crystal & symmetry & system & theory & result \\
\hline
Sr4Bi2O & I4mm & Ge on Bi's site & the study of a defect (r²SCAN+rVV10, against HSE06's band edges, with one trapped carrier's self-interaction removed) & formation energy of the defect with the Fermi level at mid-gap, under growth conditions that favour it 0.28 eV \\
chalcopyrite ZnGeSb2 & I-42d, No. 122 & interstitial Fe atom & the study of a defect (r²SCAN, against HSE06's band edges) & formation energy of the defect with the Fermi level at mid-gap, under growth conditions that favour it 2.12 eV; ΔEf of the interstitial (EF at mid-gap, μ of the pure element) 2.02 eV \\
K2Zn2O3 & P21/c & interstitial Li & the study of a defect (r²SCAN, against HSE06's band edges) & formation energy of the defect with the Fermi level at mid-gap, under growth conditions that favour it 0.63 eV; ΔEf of the interstitial (EF at mid-gap, μ of the pure element) -0.84 eV \\
Ca2ZrO4 & Pbam & interstitial S & the study of a defect (r²SCAN, against HSE06's band edges) & formation energy of the defect with the Fermi level at mid-gap, under growth conditions that favour it 3.73 eV; ΔEf of the interstitial (EF at mid-gap, μ of the pure element) 2.94 eV \\